First-principles data

- Au2CdInSn (P-6m2): SevenNet-l3i5 (machine-learned potential) elastic constant C$_{44}$ 8.70 GPa